crystal, symmetry, functional, remark, result
Fe5Al, "P4/mmm, no. 123", r²SCAN, -, E_f -0.09 eV atom⁻¹
YScO2S, "P21/m, no. 11", r²SCAN, -, effective mass of electrons 0.89 m_e
Gd5O4(TeO3)2Br3, C2/m, r²SCAN, -, magnitude of the spin contribution to the gadolinium magnetic moment in the presence of SOC 6.82 μ_B
C24H30Ho2O18P6, "P-1, no. 2", r2SCAN+rVV10, 4f levels left out, hull distance 85 meV/atom; crystal density 2.30 g/cm^3